crystal & symmetry & case & method & remark & result \\
\hline
MoSi$_2$ & - & step edge parallel to [1$\bar{1}$0] between (110) terraces, C11b structure, unreconstructed, one layer high, from the vicinal (2 2 -1) surface with terraces 15.6 Å wide, lowest-energy edge termination in PBEsol at midway chemical potentials, whose least coordinated atom is Si with 5 neighbours, with 1 more Si atom per period than the crystal and its terraces would have & r²SCAN+rVV10 on rescaled PBEsol geometries & this method missed its lab check & step formation energy per period at chemical potentials midway between the elemental limits 285 meV; step energy per unit length at chemical potentials midway between the pure-element limits 63.0 meV/Å; E$_{step}$ per period (Mo-rich, μ_Mo = μ of pure Mo) 653 meV; E$_{step}$ per period (Si-rich, μ_Si = μ of pure Si) -82 meV \\
TiN & Fm-3m & B step (close-packed, with a triangular microfacet) on the N-ended (111) surface, unreconstructed, one layer high, from the vicinal (331) surface with terraces 6.0 Å wide, second lowest-energy edge termination in PBEsol at midway chemical potentials, whose least coordinated atom is N with 2 neighbours, with 0.33 more N atoms per period than the crystal and its terraces would have & LDA on rescaled PBEsol geometries & the same calculation in r2SCAN+rVV10 missed its lab check; may include a rearrangement that the flat terrace's cell can't make; the unreconstructed terrace may be unstable against steps & step formation energy per period at chemical potentials midway between the elemental limits 2358 meV; step energy per unit length at chemical potentials midway between the pure-element limits 797.6 meV/Å; E$_{step}$ per period (Ti-rich, μ_Ti = μ of pure Ti) 3084 meV; E$_{step}$ per period (N-rich, μ_N = μ of pure N) 1632 meV \\
Ru & P63/mmc & step along [1-210] (that of faces tilted towards (10-10)) on the (10-11) surface, unreconstructed, terrace ending in a close pair of planes, one layer high, from the vicinal (20-21) surface with terraces 8.5 Å wide, second lowest-energy edge termination in PBEsol, whose least coordinated atom is Ru with 6 neighbours & PBEsol & the same calculation in r2SCAN+rVV10 missed its lab check; depends on the convention for the terraces' area, here their perpendicular projection & ledge formation energy per edge repeat unit 827 meV; step line energy 307.8 meV/Å \\
Ta & Im$\bar{3}$m & step edge parallel to [1$\bar{1}$0] between (110) terraces, unreconstructed, one layer high, from the vicinal (3 3 -2) surface with terraces 4.9 Å wide & r²SCAN+rVV10 on rescaled PBEsol geometries & this method missed its lab check & ledge formation energy per edge repeat unit 964 meV; step line energy 206.3 meV/Å \\
CoSi$_2$ & - & A-type step on the (111) surface, fluorite structure, unreconstructed, terrace ending in a whole Si-Co-Si layer, one layer high, from the vicinal (112) surface with terraces 8.7 Å wide, lowest-energy edge termination in PBEsol at midway chemical potentials, whose least coordinated atom is Si with 5 neighbours, with 1 more Si atom per period than the crystal and its terraces would have & LDA on rescaled PBEsol geometries & the same calculation in r2SCAN+rVV10 missed its lab check & step formation energy per period at chemical potentials midway between the elemental limits 871 meV; step energy per unit length at chemical potentials midway between the pure-element limits 232.9 meV/Å; E$_{step}$ per period (Co-rich, μ_Co = μ of pure Co) 1332 meV; E$_{step}$ per period (Si-rich, μ_Si = μ of pure Si) 409 meV \\
NiAl & Pm$\bar{3}$m & step edge parallel to [001] between (110) terraces, unreconstructed, one layer high, from the vicinal (430) surface with terraces 14.2 Å wide, second lowest-energy edge termination in PBEsol at midway chemical potentials, whose least coordinated atom is Ni with 8 neighbours, with 0.5 fewer Al atoms per period than the crystal and its terraces would have & PBEsol & the same calculation in r2SCAN+rVV10 missed its lab check & step formation energy per period at chemical potentials midway between the elemental limits 921 meV; step energy per unit length at chemical potentials midway between the pure-element limits 321.8 meV/Å; E$_{step}$ per period (Ni-rich, μ_Ni = μ of pure Ni) 582 meV; E$_{step}$ per period (Al-rich, μ_Al = μ of pure Al) 1261 meV \\
Mo & Im$\bar{3}$m & step edge parallel to [010] between (100) terraces, unreconstructed, one layer high, from the vicinal (301) surface with terraces 4.7 Å wide & LDA on rescaled PBEsol geometries & the same calculation in r2SCAN+rVV10 missed its lab check; not converged with the slab's thickness or the k-mesh & ledge formation energy per edge repeat unit 81 meV; step line energy 26.1 meV/Å \\
WSi$_2$ & - & step edge parallel to [1$\bar{1}$0] between (110) terraces, C11b structure, unreconstructed, one layer high, from the vicinal (2 2 -1) surface with terraces 15.6 Å wide, third lowest-energy edge termination in PBEsol at midway chemical potentials, whose least coordinated atom is W with 5 neighbours, with 1 fewer Si atom per period than the crystal and its terraces would have & LDA on rescaled PBEsol geometries & the same calculation in r2SCAN+rVV10 missed its lab check; the unreconstructed terrace may be unstable against steps & step formation energy per period at chemical potentials midway between the elemental limits 1885 meV; step energy per unit length at chemical potentials midway between the pure-element limits 417.4 meV/Å; E$_{step}$ per period (W-rich, μ_W = μ of pure W) 1561 meV; E$_{step}$ per period (Si-rich, μ_Si = μ of pure Si) 2209 meV \\
RuAl & Pm-3m & step along [1-10] on the (110) surface, unreconstructed, one layer high, from the vicinal (3 3 -1) surface with terraces 8.9 Å wide, lowest-energy edge termination in PBEsol at midway chemical potentials, whose least coordinated atom is Al with 7 neighbours, with 0.5 more Al atoms per period than the crystal and its terraces would have & PBEsol & the same calculation in r2SCAN+rVV10 missed its lab check; not converged with the slab's thickness or the k-mesh & step formation energy per period at chemical potentials midway between the elemental limits 159 meV; step energy per unit length at chemical potentials midway between the pure-element limits 37.9 meV/Å; E$_{step}$ per period (Ru-rich, μ_Ru = μ of pure Ru) 467 meV; E$_{step}$ per period (Al-rich, μ_Al = μ of pure Al) -148 meV \\
Ti & P6$_3$/mmc & close-packed step edges (alternating A/B) on the (0001) face, unreconstructed, one layer high, from the vicinal (01-14) surface with terraces 5.0 Å wide, mean of two alternating steps & RPBE on rescaled PBEsol geometries & the same calculation in r2SCAN+rVV10 missed its lab check & ledge formation energy per edge repeat unit 232 meV; step line energy 78.3 meV/Å \\
Cu & Fm$\bar{3}$m & step edge parallel to [011] between (100) terraces, unreconstructed, one layer high, from the vicinal (3 -1 1) surface with terraces 3.8 Å wide & RPBE on rescaled PBEsol geometries & the same calculation in r2SCAN+rVV10 missed its lab check & ledge formation energy per edge repeat unit 140 meV; step line energy 53.7 meV/Å \\
Rh & Fm$\bar{3}$m & [11$\bar{2}$]-oriented open step edge on the (111) face, unreconstructed, one layer high, from the vicinal (465) surface with terraces 13.3 Å wide & PBEsol & the same calculation in r2SCAN+rVV10 missed its lab check & ledge formation energy per edge repeat unit 1084 meV; step line energy 234.4 meV/Å \\
Ir & Fm$\bar{3}$m & type-B ledge (close-packed, with a triangular microfacet as its riser) on the (111)-oriented surface, unreconstructed, one layer high, from the vicinal (331) surface with terraces 5.5 Å wide & RPBE on rescaled PBEsol geometries & the same calculation in r2SCAN+rVV10 missed its lab check & ledge formation energy per edge repeat unit 549 meV; step line energy 199.7 meV/Å \\
Al$_3$Sc & - & A-type step on the (111) surface, L12 structure, unreconstructed, one layer high, from the vicinal (223) surface with terraces 11.6 Å wide, lowest-energy edge termination in PBEsol at midway chemical potentials, whose least coordinated atom is Sc with 7 neighbours, with 0.33 more Sc atoms per period than the crystal and its terraces would have & PBEsol & the same calculation in r2SCAN+rVV10 missed its lab check & step formation energy per period at chemical potentials midway between the elemental limits 494 meV; step energy per unit length at chemical potentials midway between the pure-element limits 85.7 meV/Å; E$_{step}$ per period (Al-rich, μ_Al = μ of pure Al) 807 meV; E$_{step}$ per period (Sc-rich, μ_Sc = μ of pure Sc) 180 meV \\
Al & Fm$\bar{3}$m & [11$\bar{2}$]-oriented open step edge on the (111) face, unreconstructed, one layer high, from the vicinal (132) surface with terraces 5.7 Å wide & PBEsol & the same calculation in r2SCAN+rVV10 missed its lab check & ledge formation energy per edge repeat unit 479 meV; step line energy 97.3 meV/Å \\
NiSi2 & - & open step along [11-2] on the (111) surface, fluorite structure, unreconstructed, terrace ending in a whole Si-Ni-Si layer, one layer high, from the vicinal (132) surface with terraces 7.6 Å wide, lowest-energy edge termination in PBEsol at midway chemical potentials, whose least coordinated atom is Si with 5 neighbours, stoichiometric & LDA on rescaled PBEsol geometries & the same calculation in r2SCAN+rVV10 missed its lab check & ledge formation energy per edge repeat unit 1260 meV; step line energy 191.8 meV/Å \\